Computed values

With hybrid DFT (HSE06), we obtain for a (010)-oriented surface of Cl2F4Rb2W [No. 12] (9.2 Å slab) a calculated E_gap of 0.3 eV.
Calculations on a (110)-oriented surface of Fe3Mn2Ni3Pt2 [No. 99] (3.7 Å slab) with DFT (r2SCAN) (remark: not the ground state) yield a calculated E_gap of 0.0 eV.
With DFT-PBEsol, we obtain for a neutral V_{Cu} center in Cu3Mg2Ni [No. 166] (calculated in a cell of 24 atoms) an electronic density of states near the Fermi level (within about 0.4 eV) of 0.428 states/eV per atom.
With DFT (r2SCAN), we obtain for CuS7SnY3 [No. 173] a calculated maximum bandgap in the neighbourhood of the Fermi energy of 1.847 eV and a calculated ε(lowest unoccupied) − ε(highest occupied) of 1.847 eV.
Calculations on a neutral Te_{Sn} center in a sheet of Se6Sn2Te (calculated in a cell of 27 atoms) with HISS (remark: doubtful: the step to a band edge, which was taken from another method's bands, may not hold here) yield an IP of 6.1 eV.
With vdW-DF-cx, we obtain for a (100)-oriented surface of Al5As3P2 [No. 5] (13.3 Å slab) an electron affinity (EA) of 4.6 eV.
Calculations on a neutral V_{Au} center (site 2 of 2) in Au3Ba2Cu [No. 69] (calculated in a cell of 36 atoms) with hybrid DFT (HSE06) yield an electronic density of states near the Fermi level (within about 0.4 eV) of 0.336 states/eV per atom.
With DFT-PBEsol, we obtain for a neutral V_{Mg} center in Ir4Mg3Zr [No. 229] (32-atom cell, μ_i = μ_i(pure element)) (remark: doubtful) a formation energy of 3.8 eV.
Calculations on Al6Co5Ru [No. 12] with DFT (r2SCAN) yield an electronic density of states near the Fermi level (within about 0.4 eV) of 0.269 states/eV per atom.
With DFT (r2SCAN), we obtain for the (100) surface of Nb6NiCu [I4/mmm] (4.6 Å film) a surface energy σ of 2.2 J/m^2.
With DFT-PBEsol, we obtain for a neutral B_{i} center in B3RhW3 [No. 63] (calculated in a cell of 42 atoms) an electronic density of states near the Fermi level (within about 0.4 eV) of 0.391 states/eV per atom.
Calculations on an atomically thin sheet of Cl6Li2Te [No. 162] (2-layer) with SevenNet-0+D3(BJ) (machine-learned potential) yield a cleavage energy E_cl of 0.2 J/m^2.
Calculations on a neutral Te_{Zn} center (site 1 of 3) in Cd3S4Te2Zn3 [No. 8] (36-atom cell, μ_i = μ_i(pure element)) with r2SCAN+SOC (remark: doubtful: it includes the strain energy of another functional's geometry) yield a formation energy of 2.6 eV.
Calculations on an atomically thin sheet of yttrium iodide with hybrid DFT (HSE06) yield a lattice parameter along the a axis of 7.672 Å and a geometric thickness (center to center of the outermost atoms) of 3.510 Å.
Calculations on CrFe3Sb4 [No. 164] with HSEsol yield a calculated E_gap of 0.0 eV.
Calculations on a (10-11)-oriented surface of MoPd4 [No. 166] (9.5 Å slab) with vdW-DF3-opt1 yield a work function of 5.0 eV.
With hybrid DFT (HSE06), we obtain for InRh3 [No. 139] a calculated E_gap of 0.0 eV.
Calculations on Al7Cu2Ni3Pt2 [No. 38] with vdW-DF2 (remark: doubtful: it includes the strain energy of another functional's geometry) yield a ΔH_f of -0.5 eV per atom.
Calculations on a neutral Ga_{N} center (site 1 of 2) in Ga2Hf5N3 [No. 166] (calculated in a cell of 40 atoms) with DFT (r2SCAN) yield an average outward relaxation of the first-neighbor shell around the defect of 0.182 Å and a maximum atomic displacement in the host lattice of 0.185 Å.
Calculations on a neutral V_{Ag} center in AgIn2Sr [No. 63] (calculated in a cell of 32 atoms) with DFT-PBEsol yield an electronic density of states near the Fermi level (within about 0.4 eV) of 0.420 states/eV per atom.
Calculations on the (11-20) surface of MgZn3Se3Te [R3m] (8.2 Å film) with DFT (r2SCAN) yield an electron affinity (EA) of 3.4 eV.
With optB88-vdW, we obtain for a neutral Co vacancy (site 1 of 4) in WCo4NiSi9 [R3m] (45-atom cell) an electronic density of states near the Fermi level (within about 0.4 eV) of 0.337 states/eV per atom.
Calculations on a neutral V_{In} center in AgGe2In3Y3 [No. 157] (calculated in a cell of 27 atoms) with DFT (r2SCAN) yield an average outward relaxation of the first-neighbor shell around the defect of -0.042 Å and a maximum atomic displacement in the host lattice of 0.150 Å.
With DFT-PBEsol, we obtain for ErAgTe2 [P-421m] an electronic density of states near the Fermi level (within about 0.2 eV) of 1.559 states/eV per atom, a spin polarisation of the electronic states near the Fermi level of -77.97 % and a highest spin moment of any atom of 2.561 μB.
With DFT (r2SCAN), we obtain for an atomically thin sheet of Te8Ti3V [No. 166] (2-layer) a work function of 5.1 eV.
Calculations on a (110)-oriented surface of CoGeSn [No. 216] (6.2 Å slab) with r2SCAN+rVV10 yield a work function of 4.7 eV.
Calculations on a thin (10-11)-oriented layer of MgPSn (ca. 8 Å thick, in the ordered crystal's own setting) with DFT (r2SCAN) yield a work function of 4.2 eV.
With hybrid DFT (HSE06), we obtain for a (11-20)-oriented surface of S2TeZn3 [No. 156] (4.0 Å slab) a calculated E_g^dir of 3.707 eV.
Calculations on a (11-20)-oriented surface of AlBiS2 [No. 166] (7.0 Å slab) with mBEEF yield an electron affinity (EA) of 4.5 eV.
With DFT-PBEsol, we obtain for CuNi2Ti [No. 123] an average volume per atom of 12 Å3/atom.
Calculations on As substituting for Se in a sheet of GeSSe (12.5% As) with DFT (r2SCAN) (remark: doubtful) yield a work function of 4.1 eV.
Calculations on a neutral Cu_{i} center in Br2CdCl2Rb2 [No. 139] (calculated in a cell of 35 atoms) with DD-r2SCANH yield a highest spin moment of any atom of 0.094 μB.